Computed values

crystal & symmetry & system & theory & remark & result \\
\hline
Na2ZnGe2Se6 & Fmmm & P substituting for Se (2-fold site), 1 in 24 & DFT-PBEsol & doubtful: the moment doesn't fit the electron count, so bands are partly filled on this k-mesh & M$_{tot}$ per cell 0.899 μB; largest single-site spin moment (m$_{max}$) 0.324 μB \\
RbAgO$_2$ & Cmcm, #63 & P dopant on an O site, 1 of 16 replaced & r2SCAN+D4 & - & M$_{tot}$ per cell 1 μB; largest single-site spin moment (m$_{max}$) 0.444 μB \\
CsLi$_2$BiBr$_6$ & R$\bar{3}$, #148 & Ni dopant on a Li site, 1 of 6 replaced & DFT-PBEsol & - & M$_{tot}$ per cell 1 μB; largest single-site spin moment (m$_{max}$) 0.941 μB \\
chalcopyrite MgGeP$_2$ & - & Bi dopant on a Mg site, 1 of 10 replaced & DFT-PBEsol & doubtful: the moment doesn't fit the electron count, so bands are partly filled on this k-mesh & M$_{tot}$ per cell 0.642 μB; largest single-site spin moment (m$_{max}$) 0.093 μB \\
WMo3Se3Te5 & P1 & Br substituting for Te (site 2 of 5), 1 in 10 & r2SCAN+rVV10 & - & M$_{tot}$ per cell 1 μB; largest single-site spin moment (m$_{max}$) 0.328 μB \\
WZ InAs & - & Bi dopant on an In site, 1 of 18 replaced & r2SCAN+D3(BJ) & doubtful & M$_{tot}$ per cell 0.126 μB; largest single-site spin moment (m$_{max}$) 0.016 μB \\
Ag$_2$GeS$_3$ & Cm, #8 & Re dopant on a Ge site, 1 of 6 replaced & DFT-r2SCAN & - & M$_{tot}$ per cell 1 μB; largest single-site spin moment (m$_{max}$) 0.503 μB \\
L12 NbRu$_3$ & - & Mn dopant on a Nb site, 1 of 8 replaced & DFT-HSE06 & doubtful & M$_{tot}$ per cell 0.331 μB \\
ScAl5N6 & P3m1 & Ge substituting for Al (site 1 of 5), 1 in 20 & r2SCAN+D3(BJ) & - & M$_{tot}$ per cell 1 μB; largest single-site spin moment (m$_{max}$) 0.083 μB \\
ScCoCuIn & F$\bar{4}$3m, #216 & neutral Cu vacancy, 32 atoms per supercell & DFT-r2SCAN & doubtful & M$_{tot}$ per cell 12.36 μB \\
SnZnSSe & - & In dopant on a Zn site in a sheet, 1 of 9 replaced & DFT-r2SCAN & doubtful & M$_{tot}$ per cell 0.500 μB; largest single-site spin moment (m$_{max}$) 0.058 μB \\
Li$_3$VOF$_5$ & P1, #1 & Sc dopant on a vanadium site, 1 of 4 replaced & LDA+U & - & M$_{tot}$ per cell 2 μB; largest single-site spin moment (m$_{max}$) 0.793 μB \\
brownmillerite Ca$_2$Al$_2$O$_5$ & - & Mo dopant on an Al site (6-fold site), 1 of 8 replaced & DFT-r2SCAN & - & M$_{tot}$ per cell 3 μB \\
KFeSSe & P2 & neutral K vacancy (site 1 of 2), 48-atom cell & DFT-r2SCAN & doubtful & M$_{tot}$ per cell 0.086 μB; largest single-site spin moment (m$_{max}$) 3.336 μB \\
CdIn$_2$O$_4$ & I4$_1$/amd, #141 & Pt dopant on an In site, 1 of 8 replaced & r2SCAN+D3(BJ)-ATM & doubtful & M$_{tot}$ per cell 0.222 μB; largest single-site spin moment (m$_{max}$) 0.093 μB \\
K$_2$HTiF$_7$ & P2$_1$/m, #11 & Bi dopant on a Ti site, 1 of 4 replaced & DFT (LDA) & - & M$_{tot}$ per cell 1 μB; largest single-site spin moment (m$_{max}$) 0.362 μB \\
Sr$_2$HFCl$_2$ & P$\bar{4}$m2, #115 & S dopant on a Cl site, 1 of 16 replaced & r2SCAN+D3(BJ)-ATM & - & M$_{tot}$ per cell 1 μB; largest single-site spin moment (m$_{max}$) 0.670 μB \\
YWN$_3$ & R3c, #161 & Se dopant on a N site, 1 of 24 replaced & DFT (LDA) & doubtful & M$_{tot}$ per cell 0.489 μB; largest single-site spin moment (m$_{max}$) 0.143 μB \\
Rb2CaMgSb2 & P-4m2 & neutral Sb vacancy, 24-atom cell & DFT-PBEsol & doubtful & M$_{tot}$ per cell 0.333 μB; largest single-site spin moment (m$_{max}$) 0.035 μB \\
Ga$_8$P$_7$As & P1, #1 & neutral Ga vacancy (site 5 of 8), 32 atoms per supercell & r2SCAN+D4 & doubtful: the moment doesn't fit the electron count, so bands are partly filled on this k-mesh & M$_{tot}$ per cell 1.554 μB; largest single-site spin moment (m$_{max}$) 0.336 μB \\
BiSeBr & - & neutral Bi-on-Br antisite in a sheet, 36-atom cell & DFT-r2SCAN & - & M$_{tot}$ per cell 2 μB \\
K2PtCl6-type Rb$_2$ZrCl$_6$ & - & neutral Cl interstitial, 36 atoms per supercell & MGGAC & - & M$_{tot}$ per cell 1 μB; largest single-site spin moment (m$_{max}$) 0.366 μB \\
MnFeSi$_4$ & P4/mmm, #123 & Pb dopant on a Si site (next to 4 Mn and 1 Si), 1 of 36 replaced & MS0 & doubtful & M$_{tot}$ per cell 8.025 μB \\
thortveitite-type In2Ge2O7 & C2/m & Cu substituting for Ge, 1 in 6 & DFT-r2SCAN & - & M$_{tot}$ per cell 1 μB; largest single-site spin moment (m$_{max}$) 0.385 μB \\